Compound, Symmetry, Case, Theory, Remark, Total energy relative to the ferromagnetically initialized calculation [meV per Mn atom]
rhombohedral Na2MnTeO6, "R3, #146", spins alternating (0001) planes, TM, doubtful: it includes the strain energy of another functional's geometry, 2.60
tetragonal Ba2MnZn2As2O2, "I4/mmm, #139", spins alternating (101) planes, N12, doubtful: it includes the strain energy of another functional's geometry, 36.51
tetragonal CaMn2P2, "I4/mmm, #139", spins alternating (100) planes, r2SCAN, doubtful: it includes the strain energy of another functional's geometry, -85.78
tetragonal Hf2MnPt9, "P4/mmm, #123", no spin, r2SCAN, doubtful: it includes the strain energy of another functional's geometry, 3324
tetragonal MgMn4Se2Te3, "I-4m2, #119", no spin, TM, doubtful: it includes the strain energy of another functional's geometry, 1402
orthorhombic Y2MnS4, "Cmc21, #36", no spin, r2SCAN, doubtful: it includes the strain energy of another functional's geometry, 2708
monoclinic Mn3Pd7, "C2/m, #12", no spin, r2SCAN, doubtful: it includes the strain energy of another functional's geometry, 2501
MnNb2S4Se2, P3m1, spins alternating (10-10) planes, HSE06, doubtful: it includes the strain energy of another functional's geometry, -15.00